Computed values

the gas-phase reaction Ti(OMe)4(NH3) → Ti(OMe)4 + NH3 was studied in ωB97M-V//PBE0-D3(BJ) in PySCF (remark: not checked against measurements), where its bond dissociation enthalpy at 298 K equals 44.0 kJ/mol.
Within CCSD(T)//PBE0-D3(BJ), the gas-phase reaction SnMe3(vinyl) → SnMe3 + vinyl (remark: not checked against measurements) is found to have a bond dissociation enthalpy at 298 K of 326.8 kJ/mol.
the gas-phase reaction Si(CH2tBu)(OMe)3 → Si(OMe)3 + CH2tBu was studied in r²SCAN-D4//PBE0-D3(BJ), where its bond dissociation enthalpy at 298 K equals 358.0 kJ/mol.
Within ωB97M-V//PBE0-D3(BJ), the gas-phase reaction GaH2(OEt) → GaH(OEt) + H (remark: not checked against measurements) is found to have a bond dissociation enthalpy at 298 K of 332.4 kJ/mol, a Gibbs energy of reaction at 298 K and 1 bar of 297 kJ/mol, a Gibbs energy of reaction at 500 K and 1 bar of 272 kJ/mol and a Gibbs energy of reaction at 700 K and 1 bar of 247 kJ/mol.
the gas-phase reaction B(nBu)Cl2 → BCl2 + nBu was studied in ωB97M(2)//PBE0-D3(BJ) (remark: not checked against measurements), where its bond dissociation enthalpy at 298 K equals 438.5 kJ/mol.
the gas-phase reaction Ni(CO)3(CNMe) → Ni(CO)3 + CNMe (CNMe: methyl isocyanide) was studied in ωB97M-V//PBE0-D3(BJ) (remark: this method missed its lab check; unsure, as CCSD(T) disagrees), where its bond dissociation enthalpy at 298 K equals 106.3 kJ/mol, its Gibbs energy of reaction at 298 K and 1 bar equals 66 kJ/mol, its Gibbs energy of reaction at 500 K and 1 bar equals 36 kJ/mol and its Gibbs energy of reaction at 700 K and 1 bar equals 6 kJ/mol.
Within PBE0-D3(BJ), the gas-phase reaction Ga(nPr)Cl2 → GaCl2 + nPr (remark: not checked against measurements) is found to have a bond dissociation enthalpy at 298 K of 291.0 kJ/mol and a reaction entropy at 298 K and 1 bar of 183 J/(mol K).
the gas-phase reaction MoCl5(SH) → MoCl5 + SH was studied in PBE0-D3(BJ) (remark: not checked against measurements), where its bond dissociation enthalpy at 298 K equals 78.7 kJ/mol and its reaction entropy at 298 K and 1 bar equals 154 J/(mol K).
Within r²SCAN-D4//PBE0-D3(BJ), the gas-phase reaction AlCl2(OSiMe3) → AlCl2 + OSiMe3 (remark: not checked against measurements) is found to have a bond dissociation enthalpy at 298 K of 525.3 kJ/mol.
Within CCSD(T)//PBE0-D3(BJ), the gas-phase reaction Hf(NHMe)(NMe2)3 → Hf(NMe2)3 + NHMe (remark: not checked against measurements) is found to have a bond dissociation enthalpy at 298 K of 414.0 kJ/mol.
the gas-phase reaction SiCl4(PMe3) → SiCl4 + PMe3 was studied in ωB97M(2)//PBE0-D3(BJ) (remark: not checked against measurements), where its bond dissociation enthalpy at 298 K equals 10.7 kJ/mol.
the gas-phase reaction WO2(NMe2)2 → WO2(NMe2) + NMe2 was studied in CCSD(T)//PBE0-D3(BJ) (remark: not checked against measurements), where its bond dissociation enthalpy at 298 K equals 370.1 kJ/mol.
the gas-phase reaction Sb(iPr)Cl2 → SbCl2 + iPr was studied in r²SCAN-D4//PBE0-D3(BJ), where its bond dissociation enthalpy at 298 K equals 199.5 kJ/mol.
the gas-phase reaction P(CF3)Cl2 → PCl2 + CF3 was studied in ωB97M(2)//PBE0-D3(BJ), where its bond dissociation enthalpy at 298 K equals 272.1 kJ/mol.
the gas-phase reaction MoCl4(NCMe)2 → MoCl3(NCMe)2 + Cl (NCMe: acetonitrile) was studied in CCSD(T)//PBE0-D3(BJ) (remark: a ground state's spin is unsure), where its bond dissociation enthalpy at 298 K equals 273.0 kJ/mol.
Within ωB97M-V//PBE0-D3(BJ), the gas-phase reaction GeH3(OH) → GeH3 + OH (remark: not checked against measurements) is found to have a bond dissociation enthalpy at 298 K of 411.1 kJ/mol, a Gibbs energy of reaction at 298 K and 1 bar of 369 kJ/mol, a Gibbs energy of reaction at 500 K and 1 bar of 340 kJ/mol and a Gibbs energy of reaction at 700 K and 1 bar of 312 kJ/mol.
the gas-phase reaction SbCl2(OiPr) → SbCl2 + OiPr was studied in ωB97M(2)//PBE0-D3(BJ) (remark: not checked against measurements), where its bond dissociation enthalpy at 298 K equals 323.2 kJ/mol.
Within CCSD(T)//PBE0-D3(BJ), the gas-phase reaction GaHMe2 → GaMe2 + H (remark: not checked against measurements) is found to have a bond dissociation enthalpy at 298 K of 341.4 kJ/mol.
Within ωB97M(2)//PBE0-D3(BJ), the gas-phase reaction BF2(OH) → BF2 + OH (remark: not checked against measurements) is found to have a bond dissociation enthalpy at 298 K of 628.7 kJ/mol.
Within ωB97M(2)//PBE0-D3(BJ), the gas-phase reaction Si(NiPr2)(OMe)3 → Si(OMe)3 + NiPr2 (remark: not checked against measurements) is found to have a bond dissociation enthalpy at 298 K of 427.1 kJ/mol.
Within ωB97M(2)//PBE0-D3(BJ), the gas-phase reaction LaI3 → LaI2 + I (remark: not checked against measurements) is found to have a bond dissociation enthalpy at 298 K of 379.2 kJ/mol.
the gas-phase reaction LaCl3(OH2) → LaCl3 + H2O was studied in ωB97M-V//PBE0-D3(BJ) (remark: not checked against measurements), where its bond dissociation enthalpy at 298 K equals 95.9 kJ/mol, its Gibbs energy of reaction at 298 K and 1 bar equals 58 kJ/mol, its Gibbs energy of reaction at 500 K and 1 bar equals 31 kJ/mol and its Gibbs energy of reaction at 700 K and 1 bar equals 5 kJ/mol.
Within ωB97M-V//PBE0-D3(BJ), the gas-phase reaction TeCl(SH) → TeCl + SH (remark: not checked against measurements; spin-orbit coupling is treated only roughly) is found to have a bond dissociation enthalpy at 298 K of 215.9 kJ/mol, a Gibbs energy of reaction at 298 K and 1 bar of 178 kJ/mol, a Gibbs energy of reaction at 500 K and 1 bar of 152 kJ/mol and a Gibbs energy of reaction at 700 K and 1 bar of 126 kJ/mol.
the gas-phase reaction Ba(NEtMe)2 → Ba(NEtMe) + NEtMe was studied in r²SCAN-D4//PBE0-D3(BJ) (remark: not checked against measurements), where its bond dissociation enthalpy at 298 K equals 245.5 kJ/mol.